First-principles data

When Li2Ag8Pb5Mg5S20 [I-4, tetragonal] is calculated with r2SCAN+rVV10, the formation energy from the elements is -0.62 eV/atom.
When Ni3HgIn2 [P6/mmm, hexagonal] is calculated with r²SCAN, the formation energy from the elements is -0.08 eV/atom.
We ran r2SCAN+rVV10 on Li5Nb4SbF30 [P3, trigonal] and found that its formation energy from the elements is -3.25 eV/atom.
We ran r²SCAN on Ba8Sr8Ca7GdMo8O47N [P1, triclinic] and found that its formation energy from the elements is -2.90 eV/atom.
When Ba2CaTeO6 [Fm-3m, cubic] is calculated with r²SCAN, the formation energy from the elements is -2.63 eV/atom.
We ran r2SCAN+rVV10 on FeSn2(CN)6 [P-3] and found that its formation energy from the elements is 0.21 eV/atom.
We ran r²SCAN on Ti3Si2B2 [P-3m1, trigonal] and found that its formation energy from the elements is -0.77 eV/atom.
When rhombohedral RbGeI3 is calculated with r2SCAN+rVV10, the formation energy from the elements is -0.86 eV/atom.
When Ba4As2Br [R-3m, rhombohedral] is calculated with r2SCAN+rVV10, the formation energy from the elements is -1.54 eV/atom.
When Hg3Se2S [Cc] is calculated with r2SCAN+rVV10, the formation energy from the elements is -0.22 eV/atom.
We ran r2SCAN+rVV10 on TeF6 [R-3, rhombohedral] and found that its formation energy from the elements is -2.22 eV/atom.
When NaCa3La3Cd6As6Se5 [P3m1] is calculated with r²SCAN, the formation energy from the elements is -1.27 eV/atom.
We ran r²SCAN on LuCo2B2 [I4/mmm, tetragonal] and found that its formation energy from the elements is -0.54 eV/atom.
When CdIn2SnP4 [I-4, tetragonal] is calculated with r2SCAN+rVV10, the formation energy from the elements is -0.25 eV/atom.
Experimentally, CeS2 (phase not stated) has a formation enthalpy of -153.9 kcal/mol (298 K). We ran r²SCAN on α-CeS2 and found that its formation energy from the elements is -2.06 eV/atom.
We ran r²SCAN on Hf3CO4 [R-3m] and found that its formation energy from the elements is -2.97 eV/atom.
We ran r²SCAN on KBa3Sr4Ir4Ta4O24 [P-42m, tetragonal] and found that its formation energy from the elements is -2.61 eV/atom.
We ran r2SCAN+rVV10 on ScGeTe3 [R-3, rhombohedral] and found that its formation energy from the elements is -0.77 eV/atom.
Measurements on MgTe (wurtzite (B4), P63mc) find a formation enthalpy of -208 kJ/mol (298 K). We ran r²SCAN on MgTe [P42/mnm] and found that its formation energy from the elements is -1.03 eV/atom.
When SrCu16Be7SnSi7Te32 [P-42m, tetragonal] is calculated with HSEsol, the formation energy from the elements is -0.28 eV/atom.
In the lab, CoTe (NiAs type, P63/mmc) shows a formation enthalpy of -37.6 kJ/mol, or -0.195 eV/atom (298 K). When CoTe [P4/nmm, tetragonal] is calculated with r2SCAN+rVV10, the formation energy from the elements is 0.01 eV/atom.
When Cs8Zr4Ti12O35Te [P1, triclinic] is calculated with r²SCAN, the formation energy from the elements is -3.09 eV/atom.
We ran PBEsol on Pd6Se [P4/mmm] and found that its formation energy from the elements is -0.10 eV/atom.
We ran HSE06 on Zn4B6O13 [I-43m, cubic] and found that its formation energy from the elements is -2.24 eV/atom.